Compound  Space group  Functional  Surface energy [J/m²]
ordered InAs0.25P0.75(100) surface  P-43m  r2SCAN  0.87